formula  case  theory  remark  segregation energy at the most stable site, relative to an interstitial site in bulk CuAl2 (negative = favourable) [eV]
interstitial F at the coincidence interface of Al-terminated θ-CuAl2(001) with two sheets of graphene  1 solute per 1.08 nm², 3:20 surface-cell coincidence, twist 15°, graphene strain 3.5% and -0.4%  r2SCAN+rVV10  not checked against measurements; an idealized interface, with no sites tried inside the graphene  -1.35
interstitial B at the (101)[010] symmetric tilt grain boundary in θ-CuAl2  one impurity atom per 0.92 nm²  RPBE  not checked against measurements; a lower structure of the clean boundary exists  -0.30
interstitial O at the metastable form of the coincidence interface of Al-terminated θ-CuAl2(001) with N-terminated WC-type TaN(0001)  one solute atom per 1.08 nm², matched at 3:15 surface cells, rotated by 15°, TaN strained by 0.1% and -3.7%  DFT-r2SCAN  not checked against measurements; an idealized interface, with no sites tried inside the TaN; the clean interface may be only metastable; a lower structure may exist  -0.69